ωB97X-D3(BJ) run on gas-phase formation of Al(CH₃)₂I and CH₄ from Al(CH₃)₃ and HI by protonolysis finished: Al-I distance (new bond, first product) = 2.47 Å, Mayer bond order (MBO) of the newly formed Al–I bond in the first product = 1.13, partial atomic charge (Hirshfeld) on Al in product 1 = 0.53 e, distance between the newly bonded H and C atoms in the second product = 1.10 Å, H-C Mayer BO (bond formed, product 2) = 1.00
ωB97X-D3(BJ) run on the gas-phase protolysis Al(C2H5)3 + HI → Al(C2H5)2I + C2H6 finished: Al-I distance (new bond, first product) = 2.47 Å, Mayer bond order (MBO) of the newly formed Al–I bond in the first product = 1.15, partial atomic charge (Hirshfeld) on Al in product 1 = 0.51 e, distance between the newly bonded H and C atoms in the second product = 1.10 Å, H-C Mayer BO (bond formed, product 2) = 0.98
ωB97X-D3(BJ) run on the product complex of the gas-phase ligand exchange MoI4 + AlH(CH3)2 → MoHI3 + Al(CH3)2I, triplet finished: Al-I bond distance (bond that forms during the reaction) = 2.61 Å, Al-I MBO (bond formed on reaction) = 0.63
ωB97X-D3(BJ) run on gas-phase formation of AlF₂I and SiH₂FI from AlF₃ and SiH₂I₂ via ligand exchange finished: Al-I distance (new bond, first product) = 2.41 Å, Mayer bond order (MBO) of the newly formed Al–I bond in the first product = 1.28, partial atomic charge (Hirshfeld) on Al in product 1 = 0.67 e, distance between the newly bonded Si and F atoms in the second product = 1.60 Å, Si-F Mayer BO (bond formed, product 2) = 1.11, Hirshfeld atomic charge of Si in the second reaction product = 0.39 e
PBE0-D3(BJ) run on gaseous AlI finished: d(Al-I), centre to ligand = 2.556 Å, q(Al) of the central atom, IAO = 0.24 e, Bader partial charge on the Al centre = 0.77 e
ωB97X-D3(BJ) run on product complex (PC) for the ligand exchange TaI₅(g) + AlH₃(g) → TaHI₄(g) + AlH₂I(g), multiplicity = 1 finished: Al-I bond distance (bond that forms during the reaction) = 2.48 Å, Al-I MBO (bond formed on reaction) = 1.13
ωB97X-D3(BJ) run on the gas-phase protolysis Al(N(CH3)2)3 + HI → Al(N(CH3)2)2I + HN(CH3)2 finished: Al-I distance (new bond, first product) = 2.46 Å, Mayer bond order (MBO) of the newly formed Al–I bond in the first product = 1.13, partial atomic charge (Hirshfeld) on Al in product 1 = 0.52 e, distance between the newly bonded H and N atoms in the second product = 1.01 Å, H-N Mayer BO (bond formed, product 2) = 0.98
ωB97X-D3(BJ) run on gas-phase ligand-exchange intermediate (reactants CuI + Al(CH₃)₃, products Cu(CH₃) + Al(CH₃)₂I), S = 0, new bonds formed and old bonds not yet broken finished: Al-I bond distance (bond that forms during the reaction) = 2.81 Å, Al-I MBO (bond formed on reaction) = 0.43
ωB97X-D3(BJ) run on gas-phase formation of Al(CH₃)₂I and AlClI₂ from Al(CH₃)₂Cl and AlI₃ via ligand exchange finished: Al-I distance (new bond, first product) = 2.47 Å, Mayer bond order (MBO) of the newly formed Al–I bond in the first product = 1.13, partial atomic charge (Hirshfeld) on Al in product 1 = 0.53 e
ωB97X-D3(BJ) run on gas-phase ligand-exchange intermediate (reactants TiI₄ + Al(CH₃)₂Cl, products TiClI₃ + Al(CH₃)₂I), S = 0, new bonds formed and old bonds not yet broken finished: Al-I bond distance (bond that forms during the reaction) = 2.65 Å, Al-I MBO (bond formed on reaction) = 0.55
ωB97X-D3(BJ) run on product complex (PC) for the ligand exchange MoO₂I₂(g) + Al(CH₃)₃(g) → MoO₂(CH₃)I(g) + Al(CH₃)₂I(g), multiplicity = 1 finished: Al-I bond distance (bond that forms during the reaction) = 2.70 Å, Al-I MBO (bond formed on reaction) = 0.43
PBE0-D3(BJ) run on gaseous AlI3 finished: d(Al-I), centre to ligand = 2.451 Å, q(Al) of the central atom, IAO = 0.47 e, Bader partial charge on the Al centre = 2.15 e